First-principles data

MoCl₅ on Mo(321) with 10.8 preadsorbed H atoms per nm², 1.11 nm² cell
functional: r2SCAN+rVV10//rev-vdW-DF2
remark: the same calculation in rev-vdW-DF2 missed its lab check on clean surfaces; the layer rearranges into a higher form than its reference, and a lower one may exist; it may split as it lands; an adsorbed state may be short-lived
ΔΔE_ads vs. clean surface (positive = weaker binding): 2.20 eV